DFT results

DFT (r2SCAN) run on TbCo4B (space group P6/mmm) finished: local magnetic moment on B excluding 4f moments = -0.08 μ_B
r2SCAN+rVV10 run on Na2GeBr4 (space group Pbam) finished: E(VB) − E(VB−1) = 0.00 eV